Q: What does r2SCAN+rVV10 give for GaInSn2 [I-42d]?
A: The cell volume per atom is 25.2 Å³/atom.

Task: estimate the r2SCAN result for F27Nb4Sc4 [P-1] (remark: the magnetic order is undecided).
Answer: magnetic moment per atom 0.09 μB per atom

Task: estimate the r2SCAN+rVV10 result for the (11-20) surface of LiGaSe2 [P3m1].
Answer: IP 5.21 eV

Q: What does r2SCAN give for BiKO5S [P-1]?
A: The theoretical density is 4.65 g/cm^3, the E_compound − E_competing phases is 55 meV/atom and the E_coh is 4.18 eV atom⁻¹.

Task: estimate the RPBE result for the (101) surface of MoPt2-type VPt2 [Immm].
Answer: C adsorption energy (RPBE) 1.95 eV, CH3 adsorption energy using the revised PBE functional of Hammer, Hansen and Nørskov 0.64 eV and RPBE adsorption energy of C relative to that of CH3 1.31 eV

Q: What does r2SCAN+rVV10 give for BrO12SbZn6 [R-3]?
A: The E_f is -1.17 eV atom⁻¹.

Q: What does r2SCAN give for a (111) slab of Al3Y2Zn [Fmmm]?
A: The γ_surf is 1.20 J/m².

Task: estimate the a learned potential, on a structure that the potential relaxed and DFT didn't result for BBeLiO4Sr [P31c].
Answer: MLIP-relaxed volume (no DFT relaxation) 10.16 Å³/atom, E_f (MLIP energy and geometry, not DFT-relaxed) -2.898 eV atom⁻¹ and energy relative to competing phases from a machine-learning potential, on a geometry optimized with the potential but not with DFT 117 meV/atom

Q: What does HSEsol give for Br36Hf5Mg6Pd [P321]?
A: The magnetic moment per atom is 0.00 μB per atom.

Task: estimate the r2SCAN result for Nb5Sb4 [I4/m].
Answer: elastic shear modulus 51 GPa and Young's modulus E 131 GPa

Q: What does r2SCAN+rVV10 give for V(Se)[0] in BaCdSe2 [Pnma]?
A: The vacancy-induced change in total magnetic moment is 0.00 μB.

Q: What does r2SCAN give for Ti5TcO12 [P-421m]?
A: The largest local moment is 1.58 μB, the volume magnetization μ0M is 0.00 T and the energy of the lowest non-ferromagnetic order relative to the ferromagnetic state is -101 meV per magnetic atom.